W(CO)6 adsorbate on a clean TiN(100) substrate, undissociated, 0.86 molecules/nm² by r2SCAN+rVV10 → closest bonding distance of adsorbate O to surface Ti 2.10 angstrom, closest bonding distance of adsorbate C to surface Ti 2.13 angstrom, largest adsorption-induced change in W-C bond length 0.182 angstrom, largest adsorption-induced change in C-O bond length 0.096 angstrom